{"formula": "ordered Cd0.5Zn0.5S", "sg": "#26", "case": "(110)-oriented surface, 3.4 Å thick film", "xc": "HISS", "calculated band gap E_g [eV]": 3.84}
{"formula": "Mo2SeTe3", "sg": "Cm", "case": "sheet, 3 layers", "xc": "HISS", "calculated band gap E_g [eV]": 0.99}
{"formula": "AgCu6", "sg": "R-3", "case": "(11-20) surface, 3.4 Å film", "xc": "r2SCAN+SOC", "calculated band gap E_g [eV]": 0.00}
{"formula": "CsRb7As2I2", "sg": "#6", "xc": "DFT-r2SCAN", "calculated band gap E_g [eV]": 0.00}